Relaxed structures from a DFT study of the aqueous cleavage of the Si-O bond of SiF-O at a corner of the cage Si4O6, whose other corners bear H (a cluster model of SiO2) by H3PO4; 3 further explicit waters

They can include metastable forms and fragments. Learned potentials proposed many of the starting structures.

An intermediate (1 F, 12 H, 13 O, 1 P and 4 Si atoms, singlet), relaxed in B3LYP-D4 in a continuum of water:
31
pbc="F F F"
F 1.631 2.59 0.003
Si 0.974 1.282 -0.704
O 2.259 1.323 -1.889
Si 2.489 0.242 -3.077
O 2.567 -1.242 -2.316
Si 1.338 -1.551 -1.252
O -0.047 -1.382 -2.15
Si -0.302 0.025 -2.997
O 1.056 0.199 -3.93
O -0.25 1.228 -1.873
O 1.32 -0.291 -0.182
O -2.602 2.172 -0.262
P -1.794 1.152 0.619
O -2.157 -0.251 0.087
O -2.331 1.397 2.04
O -0.298 1.432 0.587
O 0.802 -1.014 2.457
O -0.862 0.579 3.877
O -1.255 -2.29 1.234
H 3.642 0.484 -3.938
H 1.45 -2.848 -0.599
H -1.537 0.01 -3.77
H -2.3 2.211 -1.19
H -1.778 -1.1 0.577
H -1.712 1.07 2.842
H 1.109 -0.666 1.59
H 1.564 -1.461 2.857
H -0.379 1.309 4.295
H -0.175 0.025 3.42
H -1.911 -2.668 1.84
H -0.511 -1.966 1.802
